Computed values

At the GGA-PBEsol level, ordered Sn0.1Si0.9 (space group Imm2) shows an atomic volume of 21 A^3/atom.
At the rSCAN level, L12 TiCo3 (biaxial ε∥ = +1.5%, (001) plane) (remark: doubtful) shows a theoretical energy gap of 0.0 eV.
According to mBEEF, ordered Hf0.25Ti0.5Zr0.25N (space group P3m1) has a density of states N(E) averaged over approximately EF ± 0.2 eV of 0.336 states/eV per atom.
According to r²SCAN, BaSr2Y (space group P4/mmm) has a density of states N(E) averaged over approximately EF ± 0.2 eV of 1.254 states/eV per atom, a ⟨vF⟩ of 1.906 10⁵ m/s, a Drude plasma energy ħω_p averaged over directions of 1.961 eV, an ωp (basal plane) of 2.157 eV, a bare c-axis plasma frequency ωp,c of 1.495 eV and a mean ρ0 × λ over crystal directions of 32.36 10⁻¹⁶ Ω m².
According to GGA-PBEsol, Mg3CdZn2S6 (space group P3m1) has a directionally averaged hole effective mass (harmonic mean) of 0.598 m0, a G_Hill of 21.15 GPa, a Hill Young's modulus EH of 57.10 GPa, an elastic stiffness coefficient c11 of 92.40 GPa and an elastic stiffness coefficient c12 of 50.48 GPa.
According to DFT-LDA, Pt2PdAl (space group Fmmm) has a density of states N(E) averaged over approximately EF ± 0.2 eV of 0.540 states/eV per atom.
At the PET-OMAD-S (machine-learned potential) level, ordered Mg0.25Cd0.75 (space group Pm-3m) (remark: without LO-TO splitting) shows an ω_max(Γ) of 192 cm^-1.
At the DFT-LDA level, CaMg2Pt2 (space group I4/mmm) shows a density of states N(E) averaged over approximately EF ± 0.2 eV of 0.351 states/eV per atom.